Simulation summary

A Zn-for-Cu substitution (Zn_Cu) in ZrCuGaGe (P4/nmm) (substitution level 1/8) was studied in r2SCAN, where its a-axis lattice constant equals 3.824 Å, its c-axis lattice parameter equals 9.081 Å, its mean dopant–neighbour distance over the 12 closest atoms equals 2.753 Å and its ΔV_atom/V_atom equals 0.439 %. A Ge-for-Sb substitution (Ge_Sb) (7-fold site) in Ba2SrSn2Sb4 (C2/m) (substitution level 1/16) was studied in r2SCAN, where its a-axis lattice constant equals 16.83 Å, its lattice parameter b equals 5.232 Å, its c-axis lattice parameter equals 7.678 Å, its mean dopant–neighbour distance over the 7 closest atoms equals 3.219 Å and its ΔV_atom/V_atom equals -1.245 %. Fe2Si (P-62m) was studied in r2SCAN, where its a-axis lattice constant equals 6.335 Å, its c-axis lattice parameter equals 2.988 Å, its density equals 6.705 g/cc, its average nearest-neighbor distance ⟨dNN⟩ equals 2.346 Å and its closest atom–atom distance equals 2.262 Å. Experimentally, Fe2Si (phase not stated) has a density of 7 g/cm³. Within r2SCAN, LaZrNi8B2 (P6/mmm) is found to have an a-axis lattice constant of 4.925 Å and a c-axis lattice parameter of 6.954 Å.